According to HSE06+D3(BJ), aluminum at the hafnium position (Al(Hf)) (10-fold site) in Hf₃Te₂ in I4/mmm, #139 (6.67% Al) has a near-Fermi-level density of states (DOS, window half-width ≈ 0.4 eV) of 0.346 states/eV per atom.
According to r²SCAN, In₂Al₅As₅Sb₂ in Cm, #8 has a lattice parameter a of 7.277 Å, a lattice parameter b of 4.201 Å and a c-axis lattice parameter of 24.13 Å.
According to HSE06, SrRhGa(100) surface in P4/nmm, #129 (4.4 Å film) (remark: doubtful) has a near-Fermi-level density of states (DOS, window half-width ≈ 0.2 eV) of 0.561 states/eV per atom.
At the SCAN+rVV10 level, a 2D form of W₂O₃I₄ in C2/m, #12 (1 layer) shows an enthalpy of formation of -1.22 eV per atom.